DFT results

formula & case & theory & remark & smallest bonded Zr–O distance [Å] & maximum Zr–O bond length [Å] & surface–adsorbate Zr–N bond length [Å] \\
\hline
hydroxylated (-111) surface of monoclinic ZrO2 with 4.5 bridging OH groups per nm² & surface Zr atom (bonded to 6 O, and to N of the adsorbate; 1.5 Å below the adsorbate-free surface's top heavy atom) beside intact adsorbed SiMe2(NMe2)2, 0.75 nm⁻² coverage & r2SCAN+rVV10 & a bond of the surface opens & 2.04 & 2.36 & 2.65 \\